Calculated properties

Formula; Space group; Case; measured; Functional; Remark; Result
ordered Zr0.5Ti0.5C; R-3m, #166; -; -; PBEsol; -; DOS within ~0.4 eV of E_F 0.166 states/eV per atom
Pb4Ag; Ccce, #68; -; -; SevenNet-l3i5 (machine-learned potential); doubtful: it relaxed to a cell whose proportions differ from the given one's by over 8%; maximum zone-centre vibrational frequency of the computational cell 93.96 cm-1
AlCuNi2; Pmm2, #25; (110)-oriented surface, 6.2 Å film; -; r2SCAN; -; DOS within ~0.2 eV of E_F 0.720 states/eV per atom
AuAg3; P-3m1, #164; -; -; PET-OMat-S (machine-learned potential); -; ΔH_f 0.0 eV per atom
ordered InP0.5Sb0.5; -; film, in (11-20) orientation,, about 9 Å thick ({110} on the underlying cubic axes), with Bi for the outermost Sb; -; PBE; -; valence band maximum below the vacuum level 4.6 eV
TaW; Ama2, #40; -; -; PET-OMat-S (machine-learned potential); -; ΔH_f 0.1 eV per atom
ordered AlTe0.25Se0.375S0.375; P3m1, #156; -; -; PBE+D3(BJ); -; cell volume per atom 25 Å3/atom
rutile SnO2; P42/mnm, #136; (100)-oriented surface, 4.8 Å film; SnO2 (P42/mnm): electron affinity 4.8 eV; HSEsol; -; EA 6.0 eV
LiGeTaO5; C2/c, #15; Bi-on-Ge substitution (Bi(Ge)), 1 in 4; -; SevenNet-0 (machine-learned potential); -; ΔE_sub 3.1 eV
AlGaPAs; R3m; -; -; PBE; -; maximum zone-centre vibrational frequency of the computational cell 434.3 cm-1
ordered Na0.5Li0.5Ta0.5Nb0.5O3; R3, #146; -; -; MACE-MPA-0 (machine-learned potential); -; B_0 98 GPa
MgLi2; I4/mmm, #139; -; -; LDA; -; ΔH_f -0.1 eV per atom
Pt3Pd5; I4/mmm, #139; -; -; EAM (force field); -; "polycrystalline transverse sound velocity 1.997 km s⁻¹; Debye temperature from elastic constants 274.4 K"
GeSe2; I-42d, #122; (110)-oriented surface, 15.0 Å film; -; LAK; -; EA 4.6 eV
BSbO4; I-4, #82; neutral Li interstitial (Li(i)), 24-atom cell, from the pure elements; -; LDA; doubtful: it includes the strain energy of another functional's geometry; energy of formation -2.7 eV
ordered Mo0.5W0.5Co2; F-43m, #216; Mn-on-Co substitution (Mn(Co)), 6.25% Mn; -; PBEsol; -; "lattice parameter a 6.538 Å; doped-site bond distance d_avg, averaged over the 6 nearest neighbours 2.294 Å; volumetric strain based on volume per atom 0.435 %"
ordered WS1.75Te0.25; P3m1, #156; Cl-on-S substitution (Cl(S)) (site 2 of 7), 1 in 21; -; PBE+D3(BJ); doubtful; "total spin magnetic moment of the cell 0.365 Bohr magnetons; maximum site-projected spin moment 0.060 Bohr magnetons"
GeSb2Se4; R-3m, #166; neutral antisite Ge on the Se sublattice (Ge(Se)) (next to 3 Ge and 3 Se), 28-atom cell; -; PBEsol; -; "average nearest-neighbor outward relaxation at the defect site -0.113 Å; maximum host-atom displacement 0.315 Å"
SnSi2Ge3; I-4m2, #119; (100)-oriented surface, 8.1 Å film, hydrogen-capped; -; PBE0@PBE; -; valence band maximum below the vacuum level 5.1 eV
Ta2NbCN2; Amm2; (010) surface, 18.5 Å film; -; PBE; -; specific surface energy 3.1 J/m2
ordered In0.8Ga0.2P0.6As0.4; R3m, #160; (11-20)-oriented surface, 8.3 Å film; -; LAK; -; valence band maximum below the vacuum level 5.4 eV
TaAlO4; C2/m, #12; (001)-oriented surface, 6.2 Å film; -; PBEsol; -; valence band maximum below the vacuum level 6.9 eV
rock-salt BaSe; Fm-3m; (110) surface, 9.4 Å film; -; PBE; -; specific surface energy 0.6 J/m2
zincblende CuCl; F-43m, #216; (110)-oriented surface, 7.5 Å film; -; LDA; -; EA 4.2 eV